First-principles data

NiSmGe (Pnma) / DFT (r2SCAN) / V/N 18.4 Å³ per atom